Calculated properties

Crystal & Space group & Method & Shear modulus [GPa] & Young's modulus [GPa] \\
\hline
intermetallic Zr4Cu3 & I4/mmm & DFT (r2SCAN) & 43 & 115 \\
silver aluminum chromium selenide AgAlCr4Se8 & F-43m & DFT (r2SCAN) & 31 & 81 \\
Sc2MoO6 & P321 & r2SCAN+U & 71 & 187 \\
thallium indium disulfide-II & - & r2SCAN+rVV10 & 27 & 70 \\